Relaxed structures from a DFT study of Ru on Ag's site at the 1/2⟨110⟩ edge dislocation in Ag (Fm-3m)

They can include metastable forms and reference structures, such as a clean host or a free molecule. Learned potentials proposed many of the starting structures, and made any amorphous part.

The defect in the dipole's cell (Ag743Ru), relaxed in PBEsol with the first 502 atoms held:
744
Lattice="44.7243 0 0 0.0742 28.0606 2.4825 0 0 9.93" pbc="T T T"
Ag 17.828 1.309 0.727
Ag 14.84 1.382 0.706
Ag 21.371 8.113 0.733
Ag 26.768 0.944 0.816
Ag 29.738 0.881 0.825
Ag 32.713 0.858 0.827
Ag 35.686 0.871 0.828
Ag 38.652 0.923 0.821
Ag 41.619 1.02 0.801
Ag 23.794 1.052 0.793
Ag 20.813 1.187 0.76
Ag 2.205 8.219 0.763
Ag 18.615 8.267 0.823
Ag 4.942 8.344 0.886
Ag 15.89 8.344 0.969
Ag 7.666 8.354 1.034
Ag 10.408 8.318 1.119
Ag 13.159 8.323 1.093
Ag 7.291 3.689 1.427
Ag 10.323 3.689 1.405
Ag 13.361 3.683 1.412
Ag 16.388 3.652 1.448
Ag 22.384 3.413 1.539
Ag 1.283 3.509 1.516
Ag 19.396 3.549 1.497
Ag 4.277 3.631 1.471
Ag 28.517 10.221 1.529
Ag 31.339 10.193 1.513
Ag 34.165 10.188 1.512
Ag 36.99 10.206 1.524
Ag 39.812 10.262 1.542
Ag 28.304 3.215 1.581
Ag 31.247 3.175 1.585
Ag 34.188 3.17 1.587
Ag 37.128 3.201 1.586
Ag 25.353 3.294 1.567
Ag 40.073 3.27 1.574
Ag 43.03 3.377 1.551
Ag 25.702 10.288 1.553
Ag 22.903 10.407 1.585
Ag 42.62 10.367 1.566
Ag 20.121 10.562 1.635
Ag 39.712 17.345 1.584
Ag 25.831 17.373 1.585
Ag 17.342 10.686 1.708
Ag 23.053 17.515 1.652
Ag 20.268 17.665 1.696
Ag 17.464 17.769 1.726
Ag 14.562 10.723 1.789
Ag 8.808 5.973 2.09
Ag 11.844 5.965 2.076
Ag 14.892 5.957 2.115
Ag 32.773 19.72 2.148
Ag 17.975 5.896 2.209
Ag 5.738 5.956 2.161
Ag 30.025 19.703 2.204
Ag 35.52 19.691 2.205
Ag 41.464 5.625 2.344
Ag 23.972 5.651 2.331
Ag 44.409 5.737 2.311
Ag 21.005 5.773 2.288
Ag 2.676 5.865 2.253
Ag 32.761 12.556 2.338
Ag 27.299 19.698 2.344
Ag 38.246 19.675 2.345
Ag 29.819 5.511 2.363
Ag 32.726 5.492 2.366
Ag 35.631 5.503 2.367
Ag 38.542 5.545 2.361
Ag 26.904 5.562 2.354
Ag 27.154 12.611 2.386
Ag 29.958 12.569 2.353
Ag 35.565 12.558 2.35
Ag 38.371 12.588 2.378
Ag 24.356 12.707 2.422
Ag 41.173 12.672 2.41
Ag 21.567 12.853 2.458
Ag 18.78 12.996 2.5
Ag 24.57 19.807 2.48
Ag 40.269 26.726 2.541
Ag 25.29 26.754 2.535
Ag 22.306 26.885 2.501
Ag 19.326 27.015 2.471
Ag 16.354 27.112 2.452
Ag 15.985 13.076 2.55
Ag 21.801 19.961 2.551
Ag 18.983 20.08 2.573
Ag 31.277 26.631 2.572
Ag 34.289 26.625 2.573
Ag 37.287 26.649 2.564
Ag 28.276 26.666 2.561
Ag 19.32 1.252 3.226
Ag 13.339 1.399 3.183
Ag 16.335 1.353 3.197
Ag 31.307 7.837 3.17
Ag 34.17 7.833 3.171
Ag 25.595 7.933 3.179
Ag 28.447 7.867 3.174
Ag 37.033 7.854 3.174
Ag 39.893 7.911 3.177
Ag 22.768 8.042 3.195
Ag 42.737 8.008 3.181
Ag 0.821 8.142 3.21
Ag 28.582 14.949 3.192
Ag 31.373 14.935 3.154
Ag 34.161 14.929 3.153
Ag 36.953 14.933 3.188
Ag 25.787 15.014 3.243
Ag 39.749 14.986 3.238
Ag 28.253 0.907 3.305
Ag 31.225 0.865 3.309
Ag 34.2 0.86 3.31
Ag 37.169 0.891 3.308
Ag 25.282 0.993 3.289
Ag 40.134 0.966 3.295
Ag 22.304 1.118 3.26
Ag 43.105 1.082 3.269
Ag 19.987 8.192 3.252
Ag 3.578 8.291 3.299
Ag 22.998 15.146 3.287
Ag 20.211 15.298 3.324
Ag 17.251 8.322 3.375
Ag 6.304 8.363 3.445
Ag 17.415 15.407 3.36
Ag 20.63 22.358 3.43
Ag 17.692 22.455 3.404
Ag 14.527 8.338 3.522
Ag 23.609 22.231 3.481
Ag 9.034 8.334 3.572
Ag 11.785 8.315 3.603
Ag 26.657 22.117 3.568
Ag 38.895 22.092 3.571
Ag 29.737 22.073 3.653
Ag 32.779 22.068 3.678
Ag 35.819 22.06 3.653
Ag 5.781 3.67 3.93
Ag 8.806 3.692 3.894
Ag 11.843 3.686 3.887
Ag 14.876 3.675 3.91
Ag 32.771 17.316 3.92
Ag 35.542 17.3 3.949
Ag 23.871 3.349 4.037
Ag 41.549 3.32 4.047
Ag 44.516 3.442 4.017
Ag 20.892 3.481 4.002
Ag 2.778 3.575 3.977
Ag 17.894 3.609 3.955
Ag 27.108 10.249 4.022
Ag 29.928 10.204 4.002
Ag 32.752 10.188 3.993
Ag 35.578 10.193 3.999
Ag 38.402 10.228 4.015
Ag 24.3 10.341 4.05
Ag 41.218 10.309 4.035
Ag 27.222 17.332 4.026
Ag 30.001 17.311 3.951
Ag 38.321 17.31 4.025
Ag 26.83 3.249 4.058
Ag 29.776 3.19 4.066
Ag 32.718 3.168 4.068
Ag 35.658 3.181 4.069
Ag 38.599 3.23 4.064
Ag 44.016 10.436 4.065
Ag 21.511 10.482 4.09
Ag 24.442 17.438 4.104
Ag 18.733 10.634 4.151
Ag 15.952 10.715 4.233
Ag 21.663 17.594 4.159
Ag 18.868 17.723 4.195
Ag 22.225 24.591 4.223
Ag 19.252 24.716 4.192
Ag 13.175 10.72 4.3
Ag 31.262 24.349 4.346
Ag 34.299 24.343 4.347
Ag 28.23 24.369 4.316
Ag 37.328 24.352 4.319
Ag 25.218 24.456 4.268
Ag 16.433 5.937 4.64
Ag 7.278 5.972 4.6
Ag 10.327 5.968 4.559
Ag 13.363 5.963 4.571
Ag 31.397 19.716 4.645
Ag 34.149 19.71 4.645
Ag 19.499 5.839 4.736
Ag 4.199 5.92 4.693
Ag 28.363 5.532 4.842
Ag 31.273 5.498 4.847
Ag 34.178 5.494 4.849
Ag 37.086 5.52 4.848
Ag 25.441 5.602 4.827
Ag 40.001 5.581 4.837
Ag 22.495 5.708 4.795
Ag 42.932 5.678 4.812
Ag 1.173 5.801 4.769
Ag 31.359 12.56 4.825
Ag 34.163 12.555 4.823
Ag 36.968 12.568 4.845
Ag 28.661 19.69 4.751
Ag 36.885 19.673 4.752
Ag 28.556 12.584 4.85
Ag 39.773 12.623 4.877
Ag 25.754 12.651 4.886
Ag 22.96 12.776 4.922
Ag 25.937 19.738 4.901
Ag 17.839 27.069 4.942
Ag 20.174 12.93 4.96
Ag 17.383 13.045 5.007
Ag 23.192 19.886 5.006
Ag 20.397 20.026 5.048
Ag 26.782 26.703 5.033
Ag 38.779 26.68 5.037
Ag 23.798 26.817 5.001
Ag 20.815 26.952 4.968
Ag 29.774 26.643 5.051
Ag 32.783 26.625 5.056
Ag 35.791 26.632 5.053
Ag 32.767 14.932 5.63
Ag 35.556 14.927 5.65
Ag 20.813 1.187 5.725
Ag 17.828 1.309 5.692
Ag 14.84 1.382 5.671
Ag 29.877 7.848 5.654
Ag 32.739 7.832 5.652
Ag 35.602 7.84 5.655
Ag 27.019 7.895 5.659
Ag 38.464 7.878 5.658
Ag 24.177 7.982 5.667
Ag 41.318 7.954 5.66
Ag 21.371 8.113 5.698
Ag 44.147 8.07 5.673
Ag 2.206 8.219 5.728
Ag 29.979 14.938 5.652
Ag 38.352 14.95 5.695
Ag 27.184 14.973 5.7
Ag 24.391 15.073 5.749
Ag 26.768 0.944 5.781
Ag 29.738 0.881 5.79
Ag 32.713 0.858 5.792
Ag 35.686 0.87 5.793
Ag 38.651 0.923 5.786
Ag 41.619 1.02 5.766
Ag 23.794 1.052 5.758
Ag 18.615 8.267 5.788
Ag 21.605 15.224 5.789
Ag 18.814 15.36 5.824
Ag 4.942 8.344 5.851
Ag 15.89 8.344 5.934
Ag 22.113 22.297 5.934
Ag 19.157 22.411 5.897
Ag 7.666 8.354 5.999
Ag 25.123 22.168 6.002
Ag 10.408 8.318 6.084
Ag 13.159 8.323 6.058
Ag 28.201 22.086 6.099
Ag 37.353 22.067 6.1
Ag 31.261 22.07 6.155
Ag 34.295 22.064 6.155
Ag 4.277 3.631 6.436
Ag 7.291 3.689 6.392
Ag 10.324 3.689 6.37
Ag 13.361 3.683 6.378
Ag 16.388 3.652 6.413
Ag 31.386 17.315 6.411
Ag 34.156 17.31 6.41
Ag 28.304 3.215 6.546
Ag 25.353 3.294 6.532
Ag 40.073 3.27 6.54
Ag 22.384 3.413 6.504
Ag 43.03 3.377 6.516
Ag 1.283 3.509 6.481
Ag 19.396 3.549 6.462
Ag 28.517 10.221 6.494
Ag 31.34 10.193 6.478
Ag 34.165 10.188 6.477
Ag 36.99 10.206 6.489
Ag 25.702 10.289 6.518
Ag 39.812 10.262 6.507
Ag 42.62 10.367 6.531
Ag 28.612 17.314 6.467
Ag 36.931 17.296 6.466
Ag 39.712 17.345 6.549
Ag 25.831 17.373 6.55
Ag 31.247 3.175 6.55
Ag 34.188 3.17 6.552
Ag 37.128 3.201 6.55
Ag 22.903 10.407 6.55
Ag 20.121 10.562 6.6
Ag 23.053 17.515 6.617
Ag 17.343 10.687 6.673
Ag 20.268 17.665 6.661
Ag 17.464 17.769 6.691
Ag 23.719 24.522 6.727
Ag 20.736 24.657 6.689
Ag 17.773 24.765 6.664
Ag 14.563 10.723 6.754
Ag 32.781 24.347 6.833
Ag 35.816 24.342 6.819
Ag 26.722 24.403 6.775
Ag 29.744 24.354 6.817
Ag 38.835 24.379 6.779
Ag 11.843 5.965 7.041
Ag 5.738 5.956 7.126
Ag 8.807 5.973 7.055
Ag 14.893 5.957 7.08
Ag 32.773 19.72 7.113
Ag 2.676 5.865 7.218
Ag 17.974 5.896 7.174
Ag 30.026 19.703 7.169
Ag 35.52 19.691 7.17
Ag 29.819 5.511 7.328
Ag 32.726 5.492 7.331
Ag 35.631 5.503 7.332
Ag 38.542 5.546 7.326
Ag 26.904 5.562 7.319
Ag 41.464 5.625 7.309
Ag 23.972 5.651 7.296
Ag 44.409 5.737 7.276
Ag 21.005 5.773 7.252
Ag 29.958 12.569 7.318
Ag 32.761 12.556 7.303
Ag 35.565 12.558 7.314
Ag 38.371 12.589 7.343
Ag 27.299 19.698 7.309
Ag 38.246 19.675 7.31
Ag 27.154 12.611 7.351
Ag 24.356 12.707 7.386
Ag 41.173 12.673 7.375
Ag 21.567 12.853 7.423
Ag 24.57 19.807 7.445
Ag 19.326 27.015 7.436
Ag 16.354 27.112 7.416
Ag 18.78 12.996 7.465
Ag 15.985 13.076 7.515
Ag 21.801 19.961 7.516
Ag 18.983 20.08 7.538
Ag 31.277 26.631 7.537
Ag 34.289 26.625 7.538
Ag 37.287 26.649 7.529
Ag 28.276 26.666 7.526
Ag 40.269 26.726 7.506
Ag 25.29 26.754 7.5
Ag 22.306 26.885 7.466
Ag 13.339 1.398 8.148
Ag 31.307 7.837 8.135
Ag 34.17 7.833 8.136
Ag 25.595 7.933 8.144
Ag 28.447 7.867 8.139
Ag 37.033 7.854 8.139
Ag 39.893 7.911 8.141
Ag 42.737 8.008 8.146
Ag 31.374 14.934 8.119
Ag 34.161 14.929 8.118
Ag 22.304 1.118 8.225
Ag 43.105 1.082 8.234
Ag 19.32 1.252 8.191
Ag 16.335 1.353 8.162
Ag 22.768 8.043 8.16
Ag 0.821 8.142 8.175
Ag 19.987 8.192 8.217
Ag 28.582 14.949 8.157
Ag 36.954 14.932 8.153
Ag 25.787 15.014 8.208
Ag 39.749 14.986 8.203
Ag 28.253 0.907 8.27
Ag 31.225 0.865 8.274
Ag 34.2 0.86 8.275
Ag 37.169 0.891 8.273
Ag 25.282 0.993 8.254
Ag 40.134 0.966 8.26
Ag 3.578 8.291 8.264
Ag 17.251 8.322 8.34
Ag 22.998 15.146 8.252
Ag 20.211 15.298 8.289
Ag 17.414 15.407 8.325
Ag 6.304 8.363 8.41
Ag 23.609 22.231 8.445
Ag 20.63 22.358 8.395
Ag 17.692 22.455 8.369
Ag 9.034 8.333 8.537
Ag 14.527 8.338 8.487
Ag 26.657 22.117 8.533
Ag 38.895 22.092 8.536
Ag 11.785 8.315 8.568
Ag 29.736 22.073 8.618
Ag 32.778 22.068 8.644
Ag 35.819 22.06 8.618
Ag 2.778 3.575 8.942
Ag 17.894 3.609 8.92
Ag 5.782 3.67 8.895
Ag 8.805 3.692 8.86
Ag 11.843 3.686 8.852
Ag 14.877 3.675 8.874
Ag 30 17.311 8.915
Ag 32.771 17.316 8.884
Ag 35.542 17.3 8.913
Ag 26.83 3.249 9.023
Ag 29.776 3.19 9.031
Ag 32.718 3.168 9.033
Ag 35.658 3.181 9.034
Ag 38.599 3.23 9.029
Ag 23.871 3.349 9.002
Ag 41.55 3.319 9.012
Ag 44.516 3.442 8.982
Ag 20.893 3.481 8.967
Ag 27.108 10.249 8.987
Ag 29.928 10.204 8.967
Ag 32.752 10.188 8.958
Ag 35.578 10.193 8.964
Ag 38.402 10.228 8.98
Ag 24.3 10.341 9.015
Ag 41.218 10.309 9
Ag 44.016 10.436 9.03
Ag 27.222 17.332 8.99
Ag 38.321 17.309 8.989
Ag 21.51 10.483 9.055
Ag 18.732 10.634 9.116
Ag 24.442 17.438 9.068
Ag 21.663 17.594 9.123
Ag 15.952 10.715 9.198
Ag 18.868 17.723 9.159
Ag 25.218 24.456 9.233
Ag 22.225 24.591 9.188
Ag 19.252 24.716 9.157
Ag 13.175 10.721 9.265
Ag 31.262 24.349 9.311
Ag 34.3 24.343 9.312
Ag 28.231 24.369 9.281
Ag 37.328 24.352 9.284
Ag 10.328 5.968 9.524
Ag 13.363 5.963 9.535
Ag 16.434 5.937 9.606
Ag 7.278 5.973 9.566
Ag 31.397 19.716 9.609
Ag 34.149 19.71 9.609
Ag 1.173 5.801 9.734
Ag 19.5 5.839 9.701
Ag 4.199 5.92 9.658
Ag 28.661 19.69 9.715
Ag 36.885 19.673 9.716
Ag 28.363 5.532 9.807
Ag 31.273 5.498 9.812
Ag 34.178 5.494 9.814
Ag 37.086 5.52 9.813
Ag 25.441 5.602 9.792
Ag 40.001 5.581 9.802
Ag 22.495 5.708 9.76
Ag 42.932 5.678 9.777
Ag 28.556 12.584 9.816
Ag 31.36 12.56 9.79
Ag 34.163 12.555 9.788
Ag 36.968 12.568 9.81
Ag 39.773 12.623 9.842
Ag 25.754 12.651 9.851
Ag 22.961 12.776 9.887
Ag 20.174 12.93 9.925
Ag 25.937 19.739 9.865
Ag 20.815 26.952 9.932
Ag 17.839 27.069 9.906
Ag 17.383 13.045 9.972
Ag 23.192 19.886 9.97
Ag 20.397 20.026 10.012
Ag 29.774 26.643 10.015
Ag 32.783 26.625 10.02
Ag 35.791 26.632 10.017
Ag 26.782 26.703 9.997
Ag 38.779 26.68 10.001
Ag 23.798 26.817 9.965
Ag 29.877 7.848 10.619
Ag 32.739 7.832 10.617
Ag 35.602 7.84 10.62
Ag 27.019 7.895 10.624
Ag 38.464 7.878 10.623
Ag 24.177 7.982 10.632
Ag 41.318 7.954 10.625
Ag 44.147 8.07 10.638
Ag 29.979 14.938 10.616
Ag 32.767 14.932 10.595
Ag 35.557 14.928 10.613
Ag 38.352 14.95 10.66
Ag 27.184 14.973 10.664
Ag 24.391 15.073 10.713
Ag 21.605 15.224 10.753
Ag 18.814 15.36 10.788
Ag 22.113 22.297 10.898
Ag 19.158 22.411 10.861
Ag 25.123 22.168 10.966
Ag 28.2 22.085 11.064
Ag 31.261 22.07 11.119
Ag 34.295 22.064 11.119
Ag 37.354 22.067 11.065
Ag 28.612 17.314 11.432
Ag 31.387 17.315 11.375
Ag 34.156 17.31 11.374
Ag 36.93 17.296 11.43
Ag 17.773 24.765 11.628
Ag 26.722 24.403 11.739
Ag 38.835 24.379 11.743
Ag 23.719 24.522 11.691
Ag 20.736 24.657 11.653
Ag 32.781 24.346 11.797
Ag 35.816 24.342 11.783
Ag 29.744 24.354 11.781
Ag 2.852 1.275 0.741
Ag 5.831 1.368 0.714
Ag 8.822 1.403 0.701
Ag 11.834 1.406 0.699
Ag 44.595 1.148 0.771
Ag 0.684 10.512 1.604
Ag 3.463 10.662 1.665
Ag 6.243 10.737 1.746
Ag 42.492 17.479 1.653
Ag 0.552 17.631 1.696
Ag 3.35 17.746 1.724
Ag 6.17 17.846 1.72
Ag 14.644 17.824 1.748
Ag 9.02 10.732 1.814
Ag 11.79 10.717 1.831
Ag 8.998 17.842 1.757
Ag 11.82 17.845 1.759
Ag 43.965 12.809 2.443
Ag 7.436 27.147 2.448
Ag 10.406 27.173 2.444
Ag 13.382 27.161 2.445
Ag 2.026 12.959 2.479
Ag 4.818 13.072 2.523
Ag 40.98 19.774 2.481
Ag 43.251 26.847 2.509
Ag 1.506 26.978 2.478
Ag 4.474 27.083 2.459
Ag 7.613 13.11 2.572
Ag 10.405 13.104 2.602
Ag 13.192 13.099 2.594
Ag 43.751 19.925 2.554
Ag 1.85 20.05 2.572
Ag 4.705 20.14 2.55
Ag 7.532 20.189 2.552
Ag 10.402 20.201 2.58
Ag 13.269 20.192 2.583
Ag 16.132 20.155 2.579
Ag 1.361 1.216 3.239
Ag 4.341 1.33 3.21
Ag 7.324 1.394 3.19
Ag 10.328 1.409 3.181
Ag 42.54 15.107 3.282
Ag 0.602 15.26 3.318
Ag 3.395 15.387 3.347
Ag 6.198 15.468 3.372
Ag 9.004 15.48 3.404
Ag 11.807 15.478 3.414
Ag 14.612 15.46 3.394
Ag 0.204 22.322 3.433
Ag 3.143 22.426 3.405
Ag 6.052 22.502 3.403
Ag 8.952 22.531 3.387
Ag 11.86 22.538 3.387
Ag 14.772 22.514 3.39
Ag 41.944 22.197 3.484
Ag 2.074 10.591 4.115
Ag 41.102 17.405 4.103
Ag 4.852 10.709 4.187
Ag 43.882 17.557 4.162
Ag 1.951 17.695 4.194
Ag 4.762 17.795 4.204
Ag 7.582 17.841 4.222
Ag 10.406 17.848 4.242
Ag 13.233 17.837 4.239
Ag 16.055 17.801 4.22
Ag 43.331 24.554 4.229
Ag 1.58 24.681 4.196
Ag 4.531 24.78 4.184
Ag 7.472 24.841 4.175
Ag 16.297 24.804 4.173
Ag 10.409 24.863 4.166
Ag 13.351 24.851 4.168
Ag 7.633 10.739 4.268
Ag 10.405 10.722 4.314
Ag 40.339 24.426 4.272
Ag 42.571 12.736 4.909
Ag 0.634 12.887 4.943
Ag 39.611 19.711 4.901
Ag 5.954 27.126 4.936
Ag 14.868 27.142 4.929
Ag 8.921 27.167 4.929
Ag 11.894 27.171 4.927
Ag 3.422 13.025 4.983
Ag 6.216 13.097 5.03
Ag 42.359 19.85 5.009
Ag 41.76 26.783 5.007
Ag 44.741 26.914 4.975
Ag 2.99 27.037 4.951
Ag 9.009 13.11 5.074
Ag 11.797 13.103 5.086
Ag 14.588 13.092 5.057
Ag 0.432 19.992 5.051
Ag 3.272 20.1 5.058
Ag 17.559 20.123 5.059
Ag 6.118 20.168 5.06
Ag 8.969 20.199 5.063
Ag 11.836 20.2 5.066
Ag 14.702 20.178 5.063
Ag 44.594 1.149 5.737
Ag 2.852 1.275 5.707
Ag 5.831 1.367 5.68
Ag 8.823 1.404 5.667
Ag 11.835 1.408 5.664
Ag 41.147 15.039 5.744
Ag 43.934 15.184 5.783
Ag 1.998 15.33 5.818
Ag 4.796 15.433 5.842
Ag 16.013 15.44 5.861
Ag 7.601 15.476 5.873
Ag 10.405 15.481 5.897
Ag 13.208 15.472 5.889
Ag 43.441 22.261 5.937
Ag 1.673 22.379 5.9
Ag 4.596 22.465 5.89
Ag 7.506 22.518 5.881
Ag 10.409 22.54 5.869
Ag 13.317 22.53 5.87
Ag 16.23 22.489 5.879
Ag 40.429 22.137 6.006
Ag 0.685 10.514 6.569
Ag 3.463 10.662 6.63
Ag 42.492 17.479 6.618
Ag 6.243 10.736 6.712
Ag 0.555 17.632 6.663
Ag 3.359 17.753 6.687
Ag 6.171 17.817 6.695
Ag 8.99 17.849 6.72
Ag 11.817 17.846 6.725
Ag 14.644 17.824 6.714
Ag 41.836 24.488 6.732
Ag 0.094 24.621 6.695
Ag 3.055 24.737 6.672
Ag 6.002 24.808 6.664
Ag 14.824 24.833 6.652
Ag 8.943 24.858 6.653
Ag 11.881 24.862 6.65
Ag 9.019 10.733 6.779
Ag 11.79 10.719 6.796
Ag 43.965 12.809 7.408
Ag 2.027 12.961 7.446
Ag 40.979 19.774 7.446
Ag 1.502 26.981 7.446
Ag 4.474 27.084 7.423
Ag 7.436 27.149 7.413
Ag 10.409 27.176 7.411
Ag 13.383 27.162 7.41
Ag 4.819 13.073 7.489
Ag 7.613 13.111 7.538
Ag 43.751 19.926 7.519
Ag 1.849 20.053 7.542
Ag 13.269 20.193 7.547
Ag 16.132 20.155 7.544
Ag 43.25 26.848 7.473
Ag 10.403 13.106 7.569
Ag 13.192 13.1 7.559
Ag 4.704 20.138 7.568
Ag 7.532 20.186 7.57
Ag 10.402 20.204 7.55
Ag 10.326 1.408 8.145
Ag 1.362 1.214 8.203
Ag 4.342 1.328 8.174
Ag 7.324 1.392 8.154
Ag 42.542 15.108 8.247
Ag 0.604 15.261 8.284
Ag 3.401 15.397 8.315
Ag 6.198 15.468 8.343
Ag 8.999 15.49 8.372
Ag 11.806 15.479 8.379
Ag 14.61 15.461 8.36
Ag 41.948 22.196 8.449
Ag 0.2 22.323 8.401
Ag 3.13 22.431 8.37
Ag 6.054 22.472 8.379
Ag 8.964 22.538 8.351
Ag 11.863 22.539 8.354
Ag 14.77 22.514 8.356
Ag 2.074 10.59 9.08
Ag 41.104 17.405 9.069
Ag 43.886 17.558 9.125
Ag 4.533 24.772 9.145
Ag 7.47 24.832 9.136
Ag 16.298 24.804 9.139
Ag 10.412 24.865 9.136
Ag 13.353 24.853 9.133
Ag 4.853 10.711 9.152
Ag 7.633 10.74 9.233
Ag 1.958 17.699 9.16
Ag 4.775 17.817 9.184
Ag 13.229 17.839 9.203
Ag 16.054 17.802 9.186
Ag 7.569 17.864 9.201
Ag 10.4 17.851 9.208
Ag 40.338 24.426 9.237
Ag 43.329 24.555 9.194
Ag 1.577 24.683 9.166
Ag 10.405 10.722 9.279
Ag 42.57 12.735 9.873
Ag 0.634 12.886 9.908
Ag 3.422 13.027 9.947
Ag 39.61 19.71 9.866
Ag 44.74 26.916 9.941
Ag 2.992 27.034 9.916
Ag 5.955 27.12 9.899
Ag 14.869 27.142 9.894
Ag 8.919 27.163 9.894
Ag 11.895 27.173 9.893
Ag 6.216 13.102 9.996
Ag 9.008 13.113 10.039
Ag 14.588 13.092 10.022
Ag 42.358 19.851 9.974
Ag 0.437 19.993 10.016
Ag 3.293 20.1 10.023
Ag 17.56 20.122 10.024
Ru 6.117 20.164 10.024
Ag 8.947 20.198 10.028
Ag 11.831 20.2 10.031
Ag 14.701 20.178 10.029
Ag 41.759 26.783 9.972
Ag 11.798 13.102 10.051
Ag 41.146 15.038 10.708
Ag 43.932 15.183 10.749
Ag 1.997 15.329 10.78
Ag 4.797 15.439 10.809
Ag 16.014 15.439 10.825
Ag 7.6 15.484 10.84
Ag 4.617 22.442 10.837
Ag 7.488 22.494 10.829
Ag 10.404 22.538 10.834
Ag 13.314 22.529 10.837
Ag 16.23 22.488 10.842
Ag 10.406 15.48 10.859
Ag 13.21 15.47 10.855
Ag 43.442 22.261 10.905
Ag 1.678 22.377 10.864
Ag 40.428 22.137 10.969
Ag 3.065 24.726 11.632
Ag 6.002 24.807 11.622
Ag 8.933 24.847 11.614
Ag 14.823 24.832 11.617
Ag 11.879 24.861 11.615
Ag 41.837 24.487 11.697
Ag 0.096 24.62 11.659
